First-principles data

| formula | space group | case | functional | result |
|---|---|---|---|---|
| Au3Cu3P2S8 | P1 | - | mBJ | computed smallest direct gap 2.021 eV |
| Na2SiN2 | C2/m | - | MGGAC | computed smallest direct gap 0.993 eV |
| SF6 | Im-3m | at 6 GPa | evGW0@r2SCAN | computed smallest direct gap 13.53 eV |
| ordered CdSe$_{0.5}$Te$_{0.5}$ | P3m1 | - | HISS | computed smallest direct gap 1.406 eV; shear modulus (Hill average) 16.34 GPa; Young's modulus (Hill average) 43.99 GPa; elastic constant C11 70.32 GPa; elastic constant C12 38.49 GPa; elastic constant C13 32.30 GPa |